## (110)-oriented ordered SnS0.2Se0.8 surface (C2/m, monoclinic), 7.9-Å-thick slab
HLE16 results
ionization potential: 5.57 eV

## Al4N2PAs (P3m1), (11-20) surface, 8.8 Å film
PBEsol results
ionization potential: 4.86 eV

## LiSnBr3, neutral Li vacancy in a sheet, 20-atom host supercell
HSE06 results
remark: doubtful
ionization potential: 6.28 eV

## In3PSb2 (Cm), (010) surface, 13.4 Å film
HSE06 results
ionization potential: 4.94 eV

## (100)-oriented SrAs surface (Immm, orthorhombic), 13.7-Å-thick slab
HISS results
ionization potential: 3.18 eV

## PoBiBr (P3m1, trigonal), nanosheet, 2-layer slab
r2SCAN+D3(BJ) results
remark: doubtful
ionization potential: 4.35 eV

## WMoSe2Te2 (Cm), sheet, 1 layer
rVV10 results
ionization potential: 5.04 eV

## (110)-oriented NaBH3 surface (P-1, triclinic), 11.2-Å-thick slab
PBEsol results
ionization potential: 5.11 eV

## (110)-oriented Bi3InSe6 surface (Cmc2_1, orthorhombic), 8.9-Å-thick slab
PBEsol+D3(BJ) results
ionization potential: 5.42 eV

## (11-20)-oriented ordered Cd0.4Zn0.6S0.4Se0.6 surface (R3m, rhombohedral), 8.0-Å-thick slab
PBEsol results
ionization potential: 5.81 eV

## Ge9C, (010)-oriented film, film thickness ~8 Å
HSE06 results
remark: doubtful: this k-mesh is coarse for a metal
ionization potential: 4.85 eV

## (010)-oriented CuInS2 surface (Pnma, orthorhombic), 9.5-Å-thick slab
N12 results
ionization potential: 5.08 eV
measured: CuInS2 (I-42d): ionisation energy = 5.05 eV

## (100)-oriented CaHOF surface (Pmn2_1, orthorhombic), 10.6-Å-thick slab
PBEsol results
ionization potential: 5.80 eV

## (110)-oriented Sr2MgBi2 surface (Cmc2_1, orthorhombic), 14.1-Å-thick slab
r2SCAN results
ionization potential: 3.09 eV

## (100)-oriented Mg2ZnO3 surface (Cmc2_1, orthorhombic), 9.8-Å-thick slab
r2SCAN results
ionization potential: 5.61 eV

## (100)-oriented ordered Ga0.6Al0.4P0.6Sb0.4 surface (Imm2, orthorhombic), 8.1-Å-thick slab
r2SCAN results
ionization potential: 5.36 eV

## Cd3S2Te (P63mc), (10-10) surface, 11.1 Å film
r2SCAN+rVV10 results
ionization potential: 5.36 eV

## BeSnSb2 (I-42d), (110) surface, 19.2 Å film
r2SCAN+D3(BJ) results
ionization potential: 4.68 eV

## (010)-oriented TlF3 surface (Pnma, orthorhombic), 10.6-Å-thick slab
PBEsol results
ionization potential: 9.64 eV

## (001)-oriented NaCrF6 surface (Fm-3m, cubic), 8.1-Å-thick slab
r2SCAN results
ionization potential: 8.21 eV

## (010)-oriented CdHg2S3 surface (Imm2, orthorhombic), 12.4-Å-thick slab
HISS results
ionization potential: 6.69 eV

## (010)-oriented Cs2PdS2 surface (Immm, orthorhombic), 14.7-Å-thick slab
mTASK results
ionization potential: 3.31 eV

## (11-20)-oriented ordered AlP0.5Sb0.5 surface (R3m, rhombohedral), 4.1-Å-thick slab
r2SCAN results
ionization potential: 5.78 eV

## SbSe2 (C2/m, monoclinic), nanosheet, 2-layer slab
HSE12s results
remark: doubtful
ionization potential: 5.31 eV